{"compound": "Ge₆SiC", "space_group": "#160", "system": "neutral Ge vacancy defect (site 1 of 6), 32-atom supercell", "method": "r2SCAN", "average DOS within approximately ±0.4 eV of the Fermi level [states/eV per atom]": 0.195}
{"compound": "SrGeF", "space_group": "R-3m", "method": "PBEsol", "ΔEf [eV per atom]": -2.20}